FePd6Pt4Cd [P4/mmm] by r²SCAN -> total magnetic moment per atom 0.52 μB/atom
Mg₃V₂O₈ [Cmce] by GGA-PBEsol -> total magnetic moment per atom 0.00 μB/atom
TiTa6V12WS38 [P-3] by r²SCAN -> total magnetic moment per atom 0.31 μB/atom
Pt₃Au₂ [R3̄m] by r²SCAN -> total magnetic moment per atom 0.00 μB/atom